Calculated properties

Formula; Symmetry; Functional; Electronic permittivity by r2SCAN
BaCuAlSi2S7; P31; DFT (r2SCAN); 5.27
YScO3; R3c; DFT (r2SCAN); 4.17
WTe3O12; R-3; DFT (r2SCAN); 4.96
Y3CuGeS7; P63; DFT (r2SCAN); 7.06
BiGaHf2O8; P2; DFT (r2SCAN); 4.88